Computed values

hydroxylated MgO (111) facet (initially 13.1 bridging OH/nm²) at a surface uptake of 2.2 HCl/nm², in-plane supercell area: 0.92 nm2 / r²SCAN+rVV10 (remark: from a provisional projection) / mean ICOHP per H-Cl bond, added H with 1 Cl neighbors: -5.98 eV / mean H-Cl bond order (ICOBI) for added H bonded to 1 Cl: 0.66